crystal  space group  theory  mean atomic volume [A^3/atom]
SrAlI  R3m  r²SCAN+rVV10  36.0
Cs₂RbVO₄  P2₁/m, #11  DFT (r2SCAN)  22.8
Zr2CoRu5B2  P4/mbm  DFT (r2SCAN)  13.2
LiTlNpBr₅  C2/c, #15  r²SCAN+rVV10  33.9